Computed values

Within HSE06, a near-interface C dangling bond backed by three Si, SiO₂ on the polar faces of 4H-SiC, model 3 (0.9 Å inside 4H-SiC from interface 2, SiO₂/4H-SiC on the (0001̄) C face) (remark: one site in one model; this method failed its lab check) is found to have a transition level above valence band of 4H-SiC (0/-1) of 1.96 eV.